Crystal; Space group; Method; Formation energy per atom [eV/atom]; lab value
orthorhombic MgCd2O3; Imm2, No. 44; r2SCAN+rVV10; -1.74; -
KLiS; P4/nmm; r2SCAN+rVV10; -1.44; -
α-lithium nitride; -; r2SCAN; -0.45; formation enthalpy = -165 kJ/mol (298 K)
tetragonal ZrTi2H4; I4_1/a, No. 88; r2SCAN; -0.49; -